Simulation summary

With r2SCAN+D3(BJ)-ATM, we obtain for Ca2MgTeS2 (C2/c) (remark: doubtful: it includes the strain energy of another functional's geometry) an energy of mixing ΔE_mix (reference states: Ca2MgS3 and Ca2MgTe3, both in space group Immm) of 59.41 meV/atom.